First-principles data

low-cristobalite SiO2(101) with 4.9 single silanol groups per square nanometre, reaction O-SiH2I* + H2O → O-SiH2(OH)* + HI (co-reactant's ligand exchange; following O-H* + SiH2I2 → O-SiH2I* + HI; the grafted Si is bonded to one O of the surface), 1.63 nm² simulation cell
functional: RPBE//r2SCAN+rVV10
remark: not checked against measurements
pre-reaction adsorption energy, negative when bound: -0.37 eV
reaction energy from separated reactants to separated products: -0.34 eV
ΔE_rxn from the separated reactants to the adsorbed products, prior to desorption: -0.26 eV
desorption energy E_des (gaseous product): -0.07 eV

Cl-covered Si(001)-2×1, with one Ge atom just under the site, reaction H2(g) + Cl* → H* + HCl(g) (exchange with a surface group; the two bonds swap partners) at a surface Si atom, 2.36 nm² cell
functional: ωB97M-V//r2SCAN+rVV10 with a CCSD(T) cluster correction
remark: not checked against measurements
pre-reaction adsorption energy, negative when bound: -0.04 eV
reaction energy from separated reactants to separated products: 0.71 eV
ΔE_rxn from the separated reactants to the adsorbed products, prior to desorption: 0.56 eV
desorption energy E_des (gaseous product): 0.14 eV

H-Si(110) surface with each top Si atom singly terminated, etch step (*Si)(*SiH)2SiF + H2O(g) → (*SiH)2SiF(OH) + *SiH (H2O breaking the Si-Si back bond), lateral cell size: 1.25 nm²
functional: HSE06-D3(BJ)//r2SCAN+rVV10
remark: not checked against measurements
initial-state adsorption energy Ead (negative for binding): -0.21 eV
product energy relative to the separated reactants: -0.40 eV

H-terminated Ge(001)-(2×1) except at the reaction site, reaction GeCl2(g) → GeCl2* (addition to dangling bonds; the Ge atom bridges the two sites) at the two atoms of one dimer (bare Ge and bare Ge), 2.56 nm² simulation cell
functional: rev-vdW-DF2//r2SCAN+rVV10
remark: not checked against measurements; one of the step's bonds has already formed
pre-reaction adsorption energy, negative when bound: -1.05 eV

a-HfO2 with 6.7 F/nm², ligand transfer F* + Hhfac → hfac* + HF, which hands hfac to a top Hf atom (originally bonded to 5 F and 1 O), in-plane supercell area: 1.19 nm2
functional: RPBE//r2SCAN+rVV10
remark: not checked against measurements; one patch of a glass that a learned potential made; the surface is metastable, as it has a lower form
binding energy of the reactant on the surface before reaction (negative if bound): 0.34 eV
reaction energy from the separated reactants to the separated products: 0.20 eV
ΔE_rxn (separated reactants → adsorbed products, before desorption): 0.79 eV
desorption energy of the product molecule: -0.59 eV
reaction energy from the separated reactants to the separated products, in the surface's lowest form found: 0.89 eV

Si2N2O (amorphous, surface groups per nm²: 1.7 NH2, 3.4 OH, 3.4 NH), etch step (*NH)(*O)SiF2 + HF(g) → (*O)SiF3···*NH2 (HF adding across the Si-N back bond; once the site has reacted with 1 HF), Si center with initial d(Si–F) = 1.58, 1.60 Å, d(Si–O) = 1.62 Å and d(Si–N) = 1.68 Å, cell area 1.18 nm²
functional: HSE06-D3(BJ)//r2SCAN+rVV10
remark: not checked against measurements; one patch of a glass that a learned potential made; one site of one small amorphous model; the surface is metastable, as it has a lower form
initial-state adsorption energy Ead (negative for binding): -0.73 eV
E(product) − E(separated reactants) at the best site found: -0.41 eV

bilayer-stepped 4H-SiC(0001), otherwise H-saturated, reaction N2(g) → N2* (addition to dangling bonds; one N atom bonds to each site) at an atom of a step's edge and a top atom bonded to it (bare C and bare Si), 2.62 nm² simulation cell
functional: r2SCAN+rVV10
remark: not checked against measurements
pre-reaction adsorption energy, negative when bound: -0.25 eV
reaction energy from separated reactants to product: 0.84 eV

fluorinated wurtzite ZnO (10-10) surface with an F coverage of 11.9 nm⁻², ligand transfer F* + Hhfac → hfac* + HF, which hands hfac to a top Zn atom (originally bonded to 4 F and 1 O), in-plane supercell area: 1.34 nm2
functional: ωB97M-V//r2SCAN+rVV10
remark: not checked against measurements; the surface is metastable, as it has a lower form
binding energy of the reactant on the surface before reaction (negative if bound): -0.93 eV
reaction energy from the separated reactants to the separated products: -0.38 eV
ΔE_rxn (separated reactants → adsorbed products, before desorption): -0.66 eV
desorption energy of the product molecule: 0.28 eV

β-Si3N4(0001) with 6.0 NH2 and 6.0 NH per nm², reaction N-H* + SiH3(NiPr2) → N-SiH3* + HNiPr2 (first ligand exchange), 1.50 nm² cell
functional: rev-vdW-DF2//r2SCAN+rVV10
remark: not checked against measurements
pre-reaction adsorption energy, negative when bound: -0.46 eV
reaction energy from separated reactants to separated products: -0.40 eV
ΔE_rxn from the separated reactants to the adsorbed products, prior to desorption: -0.61 eV
desorption energy E_des (gaseous product): 0.21 eV

MgF2(110), ligand transfer F* + HCl → Cl* + HF, which hands Cl to a top Mg atom (originally bonded to 5 F), 1.58 nm² cell
functional: r2SCAN+rVV10
remark: not checked against measurements
binding energy of the reactant on the surface before reaction (negative if bound): -0.90 eV

monoclinic-phase ZrO2(-111) with no adsorbates, reaction HfCl4 → HfCl3* + Cl* (dissociative adsorption), 1.33 nm² simulation cell
functional: RPBE//r2SCAN+rVV10
remark: not checked against measurements
pre-reaction adsorption energy, negative when bound: -1.01 eV
reaction energy from separated reactants to product: -0.90 eV
E(product, best site found) − E(separated reactants): -1.04 eV

pristine α-Al2O3(0001), reaction MoF6 → MoF5* + F* (dissociative adsorption), 1.37 nm² simulation cell
functional: RPBE//r2SCAN+rVV10
remark: not checked against measurements; the path was followed in a higher electronic state; the surface has already gained unpaired spins
pre-reaction adsorption energy, negative when bound: -0.69 eV